Calculated properties

When the nitrogen-tantalum pair (N_i–Ta_Hf) in baddeleyite-type HfO2 (charge +1, spin 1/2, about C1 symmetry, nucleus: O with 4 Hf at 2.13 to 2.29 Å, 2.79 Å from the atom with the most spin) is calculated with HSE (remark: this charge is never the stable one), the smallest-magnitude principal value of the ¹⁷O hyperfine tensor is -3.16 MHz, the intermediate-magnitude principal value of the ¹⁷O hyperfine tensor is -3.22 MHz, the ¹⁷O HFC principal value Aii (greatest in magnitude) is -9.47 MHz and the core correction A1c to the ¹⁷O Fermi-contact hyperfine coupling is 1.45 MHz.

We ran binary-encounter-Bethe (BEB) theory on G0W0 levels//ωB97X-D3(BJ) on gaseous PH2(NH2) (name: aminophosphine) (remark: not checked against measurements) and found that its total ionization cross section at an incident electron energy of 10 eV is 0.0146 Å², its total ionization cross section at an incident electron energy of 12 eV is 0.575 Å², its total ionization cross section at an incident electron energy of 15 eV is 1.49 Å², its total ionization cross section at an incident electron energy of 20 eV is 3.16 Å², its total ionization cross section at an incident electron energy of 30 eV is 5.49 Å² and its total ionization cross section at an incident electron energy of 50 eV is 7.17 Å².

When the recoil ejection of Ru from the surface of O/Ru(0001) at a coverage of 5.3 atoms/nm² (Ru kicked along the outward surface normal, bonded to the surface by 9 Ru-Ru and 2 Ru-O bonds, 1.21 Å beneath the topmost atom, 0.76 nm² supercell, T = 0 K) is calculated with r2SCAN molecular dynamics (remark: this method missed its lab check on differences between elements' cohesive energies; it probably has to squeeze past another atom), the minimum recoil kinetic energy needed to escape the surface is 10.9 eV and the ratio of the threshold recoil energy Tth to the fixed-atom removal energy E_rem is 1.25.

We ran PBEsol on r2SCAN geometries on Mn_i in CDO (SiCOH), CH3/Si = 2/3 (defect charge +1, EF at mid-gap, mean over cells (lowest-energy site in each)) (remark: not checked against measurements; the glass is a bond-switching model; this method may prefer other sites) and found that its heat of solution relative to bulk Mn is 3.51 eV and its solution energy relative to an isolated Mn atom is -1.04 eV.

When the reaction Sr(HCOO)* + F* → Sr vacancy + SrF(HCOO)(g) at a top Sr atom (originally bonded to 7 F) on SrF2(111) surface (surface area of 1.29 nm² per cell) is calculated with ωB97M-V//r2SCAN+rVV10 (remark: not checked against measurements), the energy cost of releasing the etch product from the surface into the gas phase is 6.27 eV.

We ran r2SCAN + Kubo-Greenwood on PBEsol geometries on Ru72Mo18N10 in amorphous form (melt-and-quench structure, atoms held fixed) (remark: this method missed its lab check on glasses; a learned potential made the glass) and found that its zero-temperature resistivity is 114 uOhm cm.

We ran HSE on a chromium-for-titanium substitution in anatase TiO2 (I4_1/amd) (charge 0, spin 1, about C2v symmetry, nucleus: O with 2 Ti at 1.88 to 1.89 Å and 1 Cr at 2.06 Å, 2.06 Å from the atom with the most spin) and found that its ¹⁷O A_iso is 0.37 MHz, its ¹⁷O anisotropic HFCC A_aniso (A∥ = A_iso + 2A_aniso) is -1.91 MHz, its nuclear quadrupole coupling constant of ¹⁷O is 1.95 MHz, its quadrupolar asymmetry parameter ηQ is 0.04, its Voronoi spin population of the atom is 0.006 electrons and its local p-channel spin population (PAW-sphere projection) is -0.002 electrons.

When an O atom (neighbours Ga at 1.85 Å (which has 4 O), Zn at 1.95 Å (4 O), In at 2.01 Å (5 O)) in low-density amorphous structure of InGaZnO4 at 5.24 grams per cubic centimetre (pristine structure from quench run 6, 1 eV line broadening, absolute energy scale set by the measured peak of ZnO) is calculated with r2SCAN with a full core hole (remark: not checked against measurements; a learned potential made the glass), the oxygen K-edge photoabsorption cross section at peak 1 of 3 is 0.97 Mb, the O K-edge absorption cross section at the 2nd of 3 peaks is 1.12 Mb and the oxygen K-edge X-ray absorption cross section at peak 3 of 3 is 0.44 Mb.

We ran ωB97M-V/SMD//B3LYP-D4 with no outer waters on the complexation reaction [WO4]²⁻ + C7H6O3 = [WO2(C7H4O3)(OH)2]²⁻ in water (ligand, in any protonation state: salicylate) (remark: not checked against measurements, and ωB97M-V/SMD's mean absolute error on binding constants is 9.3 log units) and found that its log K value for the reaction at 25 °C is 4.3 and its standard reaction Gibbs energy at 25 °C is -24.8 kJ/mol.

When an O atom (bonded to 2 In and 2 Zn; 2.60 Å from the defect) at an O vacancy with two H 4.1 and 4.2 Å away (charge 0; as two H on metals; the missing O was bonded to 4 In; the metals nearest to the vacant site are In at 2.3 Å, In at 2.6 Å, In at 2.6 Å, In at 2.8 Å and Zn at 3.0 Å) in indium zinc oxide (amorphous, 1 In per 2 Zn) is calculated with HSE06 on r2SCAN geometries (remark: such values missed their lab check; a learned potential made the glass; the sign means little, as η is near 1), the nuclear quadrupole coupling constant C_Q of ¹⁷O is -2.88 MHz.

We ran HSE06 on r2SCAN geometries on an O atom (bonded to 4 In; to 3 In without the defect; 3.73 Å from the defect) at interstitial H (charge -1; as a hydroxyl; nearest metals In at 2.6 Å, In at 2.6 Å, In at 2.7 Å, Ga at 3.1 Å and In at 3.1 Å) in amorphous In-Ga-Zn oxide (In:Ga:Zn = 4:1:1) (remark: such values missed their lab check; a learned potential made the glass; metals trap two of the electrons, and in HSE06 such forms are almost never as stable as charge +1; includes a lasting rearrangement of the glass) and found that its nuclear quadrupole coupling constant C_Q of ¹⁷O is 2.88 MHz.

We ran GGA-PBEsol on the band of the twist of NH2 bonded to Hf and Si (mixed with the wag of NH2 bonded to Hf and Si; 2 modes per cell) at the reacting site after the step N-H* + HfCl4 → N-HfCl3* + HCl on β-Si3N4(0001) with 6.0 NH2 and 6.0 NH per nm² (1.5 nm² cell) (remark: not checked against measurements; the product may have lower forms; rough, from few k-points) and found that its sum of the two in-plane components of the infrared intensity per cell is 220 km/mol.